rev-vdW-DF2//r2SCAN+rVV10 gives SF6 adsorbed on hydroxylated bixbyite Y2O3(111) with 3.1 × 10¹⁴ bridging OH per cm² (coverage 0.52 per nm², intact) (remark: not checked against measurements; at best metastable, as a reacted form is lower in r2SCAN+rVV10) an adsorption energy E_ads (negative = exothermic) of -0.31 eV.
r2SCAN+rVV10 with HSE06 band edges gives copper in an interstitial position in stibnite antimony trisulfide (with the pure elements as reservoirs) (remark: a lower state may be missing; not checked against measurements) a defect formation enthalpy with the Fermi energy at midgap of 0.09 eV and a stable charge state q at midgap EF of 1 e.
DFT-r2SCAN gives a substitutional chlorine impurity (Cl_O) in an amorphous oxide of In and Ga in the atomic ratio 1:2 (mean over sites) (remark: a learned potential made the glass; not checked against measurements) a Fermi level, counted upwards from the conduction band minimum, at which the ion takes two electrons and parts into a neutral O vacancy and a distant ion (charge +1) of 0.65 eV.
B2GP-PLYP-D3(BJ)//ωB97X-D3(BJ) predicts that the gas-phase dissociation CoCp(C2Me2) → Co(C2Me2) + Cp (C2Me2: 2-butyne) (remark: not checked against measurements; a ground state's spin is unsure; spin-contaminated) has a bond dissociation energy (BDE) at 0 K of 3.81 eV.
RPBE ΔSCF on r2SCAN+rVV10 geometries gives a Cl atom (bonded to Ta) of intact adsorbed TaCl5 on adsorbate-free W(110) (coverage 0.88 per nm²) (remark: its lab check passed, but had no case like this; partly dissociated, with a bond stretched by over 18%; at best metastable, as a reacted form is lower; a charge-transfer final state, so the main line may lie higher) a BE(Cl 2p3/2) relative to the Fermi edge with single-line experimental calibration of 198.34 eV.
r2SCAN+rVV10 gives a shorted capacitor of polar (Pca21) Hf0.5Zr0.5O2 (001) between O-ended RuO2(100) electrodes (8 cation planes thick, ordered alloy, rutile RuO2 strained to fit the film, abrupt single-domain model, polarization counted from cubic fluorite, with 1 O added for each outermost cation at its top interface, polarized away from the top interface, planes counted from the interface that the polarization points away from) (remark: not checked against measurements) an out-of-plane polar shift between the cation and anion sublattices at cation layer 1 of -0.10 angstrom, an out-of-plane polar shift between the cation and anion sublattices at cation layer 2 of 0.17 angstrom, an out-of-plane polar shift between the cation and anion sublattices at cation layer 3 of 0.19 angstrom, an out-of-plane polar shift between the cation and anion sublattices at cation layer 4 of 0.19 angstrom, an out-of-plane polar shift between the cation and anion sublattices at cation layer 5 of 0.19 angstrom and an out-of-plane polar shift between the cation and anion sublattices at cation layer 6 of 0.19 angstrom.
HSE06 on r2SCAN geometries gives an O atom (bonded to 1 In, 2 Ga and 1 Zn; 3.29 Å from the defect) at interstitial H (charge +1; as a hydroxyl; nearest metals In at 2.4 Å, In at 2.6 Å, Ga at 3.0 Å, In at 3.1 Å and In at 3.3 Å) in amorphous indium gallium zinc oxide with an atomic ratio of In:Ga:Zn = 3:2:1 (remark: such values missed their lab check; a learned potential made the glass) a ¹⁷O quadrupole coupling C_Q (eQV_zz/h) of 3.95 MHz.
HSE06+D3(BJ) gives the oxygen vacancy with an added nitrogen atom near the interface of amorphous Al2O3 deposited on monolayer MoS2 (1.5 Å into the amorphous Al2O3 from interface 1) (remark: one site in one model; this method missed its lab check) a (0/-1) charge transition level above the VBM of monolayer MoS2 of 1.92 eV.
CCSD(T)//ωB97X-D3(BJ) predicts that the gas-phase dissociative ionization e⁻ + GeMe3(O2CH) → GeMe2(O2CH) + CH3⁺ + 2 e⁻ (remark: not checked against measurements) has a thermochemical threshold at 0 K of 13.35 eV.
HSE06 on r2SCAN geometries gives a Ga atom (bonded to 4 O; 3.85 Å from the defect) at an O vacancy (charge +2; the missing O was bonded to 1 Ga and 2 Zn; nearest metals Zn at 2.3 Å, Zn at 2.4 Å, Ga at 2.5 Å, Zn at 2.9 Å and Ga at 3.0 Å) in amorphous In-Ga-Zn oxide (In:Ga:Zn = 1:3:6) (remark: such values missed their lab check; a learned potential made the glass) a ⁷¹Ga quadrupolar coupling constant C_Q of 29.6 MHz.
DFT-HSE06 predicts that Zr migration by the interstitial mechanism in theta-Al2O3 (C2/m) (path: the lowest for long-range travel along one line, charge +2) (remark: a rival form or path lies close; not checked against measurements) has a ΔP_min, lowest principal value of the transition-state elastic dipole tensor less the orientational average of the ground-state one (P > 0 for expansion) of -11.5 eV, a middle principal value of the elastic dipole difference between the transition state and the orientational average of the ground state, positive for expansion of -6.0 eV and a max. principal value of the migration dipole tensor, transition state minus orientational average of the ground state (> 0 for expansion) of 10.9 eV.
rev-vdW-DF2 gives the band of the C-C stretch of CH bonded to two C and Ru (the lower in wavenumber of 2 such; one mode per cell) at the reacting site after the step O-H* + RuCp2 → O-Ru(C5H5)* + CpH on hydroxylated (-111)-oriented monoclinic HfO2 surface with 2.3 × 10¹⁴ terminal and 2.3 × 10¹⁴ bridging OH per cm² (1.3 nm² cell) (remark: such values missed their lab check in r2SCAN+rVV10; the product may have lower forms) a harmonic wavenumber of 1098 1/cm.
DFT-HSE06 gives an O vacancy near the interface of SiO2 on Si3N4 (model 2) (0.6 Å into the amorphous SiO2 from interface 1, at a site bonded to 2 Si) (remark: one site in one model; a metastable level; this method missed its lab check) a thermodynamic charge-state transition energy (+1/0) measured from the valence band top of amorphous SiO2 of 3.38 eV and a CTL (+1/0) depth below the a-SiO2 CBM of 4.09 eV.
r2SCAN+rVV10//rev-vdW-DF2 gives the reaction Si3H8* → SiH3SiH2* + SiH3* on Co/Si-terminated CoSi(100) precovered with 1.9 (Cp) per nm² (1.56 nm² cell) (remark: the same calculation in rev-vdW-DF2 missed its lab check on clean surfaces' barriers; the slab's lower magnetic state isn't used) a reverse barrier height, Eb,rev, from products at infinite separation on the surface of 1.36 eV and an apparent activation energy relative to the gas-phase reactant of -3.12 eV.
r2SCAN molecular dynamics predicts that one impact of a neutral 5 eV H atom on H/Si(100)-(2×1) (two H per dimer, one on each atom) (incident along the normal, on a line that passes 1.92 Å from Si 1.2 Å below the top and 0.14 Å from Si 2.5 Å below the top, slab at 0 K, depths below the host's highest atom, negative above it) (remark: one trajectory, not a mean) has a projectile dNN (t = 12.9 fs) of 1.02 angstrom, a projectile dNN (t = 13.2 fs) of 1.01 angstrom, a projectile dNN (t = 18 fs) of 1.74 angstrom, a projectile dNN (t = 24.4 fs) of 1.46 angstrom, a projectile dNN (t = 31.1 fs) of 1.86 angstrom and a projectile dNN (t = 35.6 fs) of 2.91 angstrom.
rev-vdW-DF2 predicts that BH2/Rh(111) with 1.9 acac nm⁻² preadsorbed (1.57 nm² cell, acac: acetylacetonate) has a shortest B–Rh bond length between adsorbate and surface of 2.09 angstrom, a shortest H–Rh bond length between adsorbate and surface of 1.64 angstrom and a longest B-H bond length in the adsorbate of 1.48 angstrom.